First-principles data

According to r2SCAN+rVV10, α-InCuSe2 (+2.4% biaxial strain in the (110) plane) has a strain energy per atom of 9.039 meV atom⁻¹ and an average in-plane normal stress (+ tensile, − compressive) of 2.480 GPa.